Relaxed structures from a DFT study of these cases:
- solid Fe2(C2H4OSe2)(CO)6 (C2H4OSe2 has SMILES [Se-]COC[Se-]); molecular crystal, an ordered model of a disordered crystal
- gaseous Fe2(C2H4OSe2)(CO)6 (C2H4OSe2 has SMILES [Se-]COC[Se-]); an ordered model of a disordered crystal

They can include metastable forms, forms that only their symmetry keeps from distorting, and reference structures, such as a clean host or a free molecule. Many lattices were held, and may come from another functional.

The crystal (Fe2(C2H4OSe2)(CO)6), relaxed in rev-vdW-DF2 with the lattice free:
{"group": "P2_1", "cell": {"a": 6.882, "b": 13.265, "c": 7.771, "beta": 110.6}, "sites": [["C", "2a", 0.0036, 0.1302, 0.9321], ["C", "2a", 0.0092, 0.8726, 0.0757], ["C", "2a", 0.0564, 0.749, 0.6425], ["C", "2a", 0.2073, 0.5404, 0.3969], ["C", "2a", 0.2194, 0.9575, 0.4101], ["C", "2a", 0.389, 0.6215, 0.1733], ["C", "2a", 0.3999, 0.8771, 0.1841], ["C", "2a", 0.4191, 0.7495, 0.7385], ["Fe", "2a", 0.2041, 0.653, 0.2754], ["Fe", "2a", 0.2123, 0.8461, 0.2833], ["H", "2a", 0.0654, 0.6688, 0.6823], ["H", "2a", 0.0702, 0.2879, 0.33], ["H", "2a", 0.4185, 0.67, 0.7803], ["H", "2a", 0.4468, 0.2903, 0.1679], ["O", "2a", 0.1229, 0.3897, 0.0639], ["O", "2a", 0.1386, 0.1156, 0.071], ["O", "2a", 0.2114, 0.466, 0.4777], ["O", "2a", 0.2232, 0.032, 0.4902], ["O", "2a", 0.2402, 0.8012, 0.7343], ["O", "2a", 0.4793, 0.3987, 0.883], ["O", "2a", 0.493, 0.0996, 0.8968], ["Se", "2a", 0.0352, 0.2502, 0.6343], ["Se", "2a", 0.4719, 0.7462, 0.499]]}

A free molecule (8 C, 2 Fe, 4 H, 7 O and 2 Se atoms), relaxed in rev-vdW-DF2:
23
pbc="F F F"
H 2.742 -0.74 1.138
H 2.344 -2.465 0.726
H 2.906 0.774 -0.561
H 2.634 0.2 -2.263
O 1.831 2.403 2.319
O -2.256 0.675 3.183
O -1.955 3.442 0.078
O -0.398 -2.846 -2.576
O -3.34 -1.973 0.703
O -3.041 0.78 -2.385
C 0.933 1.896 1.78
C -1.522 0.836 2.298
C -1.339 2.516 0.413
C -0.674 -1.991 -1.84
C -2.455 -1.471 0.145
C -2.273 0.203 -1.733
O 2.313 -1.203 -0.848
Se 0.224 -1.181 1.174
Se 0.461 0.998 -1.27
C 2.118 -1.412 0.521
C 2.287 0.144 -1.225
Fe -0.409 1.107 0.947
Fe -1.13 -0.69 -0.725
